DFT results

## 1T-VSe₂, +2% uniaxial strain along [0001]
rVV10 results
lowest optical phonon frequency at Γ (imaginary shown as negative): 134.4 1/cm

## orthorhombic Cr₅Pb in Cmmm, on the lattice of V5Pb
r2SCAN results
remark: doubtful
magnetic moment per atom: 0.54 μ_B/atom

## ZrNi4Sn in F-43m, on the lattice of ZrNi4Zn
r2SCAN results
bulk resistivity at room temperature: 48.5 uOhm cm

## tetragonal ZrAu₂Ga in I4/mmm
PET-OMAD-S (machine-learned potential) results
volume: 17.7 Å3/atom

## tetragonal Ba₄Ga₄Al₃Si in I4̄2m
r2SCAN results
max. Γ phonon freq. (computed cell): 269.8 1/cm

## MnPtCu2 in I4/mmm, +4.5% uniaxial strain along [110], other dimensions held
HSE06 results
N(E) within ~0.2 eV of EF: 0.272 states/eV per atom
spin polarisation of the electronic states near the Fermi level: -22.80 %
maximum local spin moment: 4.425 μ_B
strain energy per atom: 17.89 meV/atom
σ (uniaxial, tension positive): 8.542 GPa

## hexagonal HfCuSn in P6₃mc, -1% uniaxial strain along [1-100]
r2SCAN results
average transverse strain: 0.305 %

## perovskite LaLuO₃
r2SCAN results
cell length a: 6.009 Å
b lattice parameter: 8.372 Å
lattice parameter c: 5.818 Å
mass per unit volume: 8.213 g/cm³
avg. NN distance rNN: 2.238 Å
distance from oxygen to the closest atom in its first coordination shell: 2.198 Å

## orthorhombic Ir₃Zn in Pmmm
SevenNet-0 (machine-learned potential) results
arithmetic mean of the Voigt and Reuss shear moduli: 43.14 GPa
Young's modulus (Voigt–Reuss–Hill average): 121.8 GPa
Hill-averaged Poisson ratio: 0.412
longitudinal wave velocity of the polycrystalline aggregate: 3.961 km s⁻¹
transverse elastic wave velocity in the polycrystal: 1.530 km s⁻¹
Debye temperature (elastic): 212.0 K

## cubic CaMg in Pm3̄m, on the lattice of CaZn
AM05 results
N(E) within ~0.2 eV of EF: 0.820 states/eV per atom
mean Fermi velocity ⟨vF⟩: 5.062 10⁵ m/s
directionally averaged bare plasma frequency: 5.356 eV
direction-averaged ρλ: 10.28 10⁻¹⁶ Ω m²

## triclinic ordered InTe₀.₅S₂.₅ in P1
r2SCAN results
b lattice parameter: 6.743 Å
lattice parameter c: 6.820 Å
mass per unit volume: 3.707 g/cm³
avg. NN distance rNN: 2.419 Å
average bond length from In to its 4 closest atoms: 2.514 Å

## MgSc3Co2 in P4/mmm
PBEsol+DMFT results
maximum dynamically screened moment of a d shell in the paramagnetic state: 0.355 μ_B
largest instantaneous d-shell magnetic moment: 1.451 μ_B
mass enhancement m*/m: 1.522

## trigonal Sn₃Ge₈C in P3m1
LDA results
incompressibility: 67 GPa

## ZrNbC2 in R3m
RPA@r²SCAN results
formation energy: -0.57 eV/atom

## FrGaS2 in C2/c
r²SCAN+rVV10 results
volume: 31.3 Å3/atom

## trigonal TiTa₂CN₂ in P3m1
PBEsol+SOC results
magnetic moment per atom: 0.09 μ_B/atom